{"formula": "AuFePd3", "sg": "C2/c", "xc": "r2SCAN meta-GGA", "Vzz(Fe) [×10²¹ V/m²]": -1.98, "Fe-site field-gradient asymmetry parameter": 0.88}
{"formula": "BrIRbTl", "sg": "P4/mmm", "xc": "r²SCAN+rVV10", "Vzz(I) [×10²¹ V/m²]": 11.5, "I-site field-gradient asymmetry parameter": 0.00, "I quadrupolar coupling constant CQ (absolute value) [MHz]": 191, "highest I NQR frequency [MHz]": 57.2, "Vzz(Br) [×10²¹ V/m²]": -6.34, "Br-site field-gradient asymmetry parameter": 0.00}
{"formula": "As2CaY2", "sg": "P4/mbm", "xc": "r2SCAN meta-GGA", "Vzz(Ca) [×10²¹ V/m²]": -1.30, "Ca-site field-gradient asymmetry parameter": 0.00, "Ca quadrupolar coupling constant CQ (absolute value) [MHz]": 1.29, "highest Ca NQR frequency [MHz]": 0.276, "Vzz(Y) [×10²¹ V/m²]": -4.57, "Y-site field-gradient asymmetry parameter": 0.90}
{"formula": "CoO7Sr3Ta", "sg": "Fmm2", "xc": "r²SCAN+U", "Vzz(Co) [×10²¹ V/m²]": 18.5, "Co-site field-gradient asymmetry parameter": 0.45, "Co quadrupolar coupling constant CQ (absolute value) [MHz]": 188, "highest Co NQR frequency [MHz]": 39.3, "Vzz(Ta) [×10²¹ V/m²]": -12.8, "Ta-site field-gradient asymmetry parameter": 0.22}
{"formula": "Ag6InSb", "sg": "P4/mmm", "xc": "r2SCAN meta-GGA", "Vzz(In) [×10²¹ V/m²]": -1.42, "In-site field-gradient asymmetry parameter": 0.00, "In quadrupolar coupling constant CQ (absolute value) [MHz]": 26.5, "highest In NQR frequency [MHz]": 4.41, "Vzz(Sb) [×10²¹ V/m²]": 2.83, "Sb-site field-gradient asymmetry parameter": 0.00}
{"formula": "Cu2GaAlSe4", "sg": "I-42m", "xc": "r2SCAN meta-GGA", "Vzz(Se) [×10²¹ V/m²]": -16.1, "Se-site field-gradient asymmetry parameter": 0.94}
{"formula": "apatite-type Ba5FMn3O12", "xc": "r²SCAN+U", "Vzz(Mn) [×10²¹ V/m²]": -0.94, "Mn-site field-gradient asymmetry parameter": 0.29, "Mn quadrupolar coupling constant CQ (absolute value) [MHz]": 7.46, "highest Mn NQR frequency [MHz]": 2.20, "Vzz(F) [×10²¹ V/m²]": 2.41, "F-site field-gradient asymmetry parameter": 0.00}
{"formula": "CaTl3", "sg": "Pm-3m", "xc": "r2SCAN meta-GGA", "Vzz(Ca) [×10²¹ V/m²]": 0.00, "Vzz(Tl) [×10²¹ V/m²]": 16.9, "Tl-site field-gradient asymmetry parameter": 0.00}